Nb3Au2 (I4/mmm, No. 139) was studied in HSE06, where its density of states N(E) averaged over approximately EF ± 0.4 eV equals 0.499 states/eV per atom.

Within r²SCAN+D3(BJ)-ATM, SrPt2In2 (P21/m, No. 11) is found to have a density of states N(E) averaged over approximately EF ± 0.4 eV of 0.446 states/eV per atom.

Within LDA, Ba2PtSi (Amm2, No. 38) is found to have a density of states N(E) averaged over approximately EF ± 0.4 eV of 0.608 states/eV per atom.

Ca5Ge3 (I4/mcm) was studied in optB88-vdW (remark: doubtful: the average over energy may be far from the value at the Fermi level itself, and can even change the other way), where its density of states N(E) averaged over approximately EF ± 0.4 eV equals 0.533 states/eV per atom.